Na₃VO₄ (I4̄2m), (001) biaxial strain, ε = +0.8% | PBEsol (remark: without LO-TO splitting) | ω_max(Γ) 820 cm^-1
Pd₂GeIn (C222), pressurized to 10 GPa | PBEsol | DOS within ~0.2 eV of EF 0.454 states/eV per atom | mean magnitude of the group velocity on the Fermi surface 6.099 10⁵ m/s
CuMnP (P6̄2m) | PBE | DOS within ~0.2 eV of EF 0.730 states/eV per atom | spin polarisation in the vicinity of the Fermi level -22.43 % | largest local magnetic moment (spin contribution) 1.989 μ_B
CdMg₂Bi₂ (P3̄m1) | r²SCAN | DOS within ~0.2 eV of EF 0.199 states/eV per atom | C11 58.11 GPa | C12 41.13 GPa | C13 25.57 GPa | C33 67.59 GPa | C44 1.20 GPa
A15 Mo3Si (Pm-3n) | SevenNet-l3i5 (machine-learned potential) | bulk modulus B0 265 GPa
MnFePdNi (P4mm) | r²SCAN | net magnetization 2.0 μB per atom
Mg2CdSn5Se8 (Pm), +0.8% biaxial strain in the (001) plane | rev-vdW-DF2 | calculated bandgap 0.7 eV
LiNCO (R3m) | GLLB-SC | calculated lowest direct bandgap 8.188 eV